Simulation summary

ScSe3 (space group P21/m), (100) surface by r2SCAN+rVV10 → work function φ 5.63 eV
CaAl₂P₂ (space group #194) by DFT-r2SCAN → average volume per atom 21.3 Å³/atom
Hf5Sb3 (space group Pnma) by r2SCAN+rVV10 → equilibrium crystal shape (ECS) elongation 1.07, flatness of the Wulff construction 1.08, largest {hkl} Wulff area fraction 30 %, area-averaged γ of the equilibrium crystal shape (ECS) 1.445 J/m^2, energy of formation for a particle 5 nanometres in size -0.318 eV per atom, ECS sphericity 0.95
TcFe12 (space group R-3) by DFT-r2SCAN → D_calc 8.21 g/cm^3, decomposition energy (negative if stable) 23 meV/atom, crystal binding energy relative to isolated atoms 4.76 eV per atom, density of states at the Fermi level 0.77 per eV per atom
rock-salt calcium telluride (space group #225) by r2SCAN+rVV10 → shear modulus of elasticity 27 GPa, modulus of elasticity in tension 68 GPa
SrAlSiN₃ (space group #31) by r2SCAN+rVV10 → ΔHf -1.50 eV per atom
Li₄Pr₃Ge₄ (space group #71), (121) face by DFT-r2SCAN (remark: perhaps lowered by a distortion) → surface formation energy 1.01 J/m^2
CoIr₈ (space group #139) by DFT-r2SCAN → maximum magnetic moment on an individual atom 1.89 μB, saturation magnetisation μ_0M_s 0.00 T, absolute value of the spin polarization at EF 0.00 %, FM stabilisation energy against the most favourable competing order -12 meV per magnetic atom
TaW₃ (space group #71), point defect Bᵢ by DFT-r2SCAN → interstitial boron binding energy -1.35 eV, V(host + one B atom) − V(host) 10.5 Å³, change in the cell's net magnetic moment due to a single boron interstitial 0.00 μB
Pb₇BeTi₈O₂₄ (space group #6) by B3LYP → magnetic moment per atom 0.00 μB per atom
Ga₂BiP (space group #122), point defect Cdᵢ by a hydrogen-like model (on r2SCAN+rVV10's band mass) (remark: a hydrogen-like estimate) → donor level below the CBM 0.00 eV, distance of the deepest charge transition level from the closer band edge 0.01 eV
BaPd4B (space group Pnma), (001) surface by DFT-r2SCAN → work function φ 2.92 eV